crystal & system & functional & remark & core-level Ga 2p3/2 binding-energy shift (relative to the substrate's own line) [eV] \\
\hline
bare β-Ga2O3(010) & surface Ga atom (bonded to 3 O, and to Cl of the adsorbate; 0.1 Å below the adsorbate-free surface's top heavy atom; Ga-O 1.81 to 1.87 Å, Ga-adsorbate Cl 2.31 Å) beside reacted SiMe3Cl (split into C3H9Si (on O) and Cl (on Ga)), coverage 0.73 per nm² & HSE06 ΔSCF on r²SCAN+rVV10 geometries & its lab check passed, but had no case like this; the surface is metastable, as it has a lower form; other products may be lower & 0.89 \\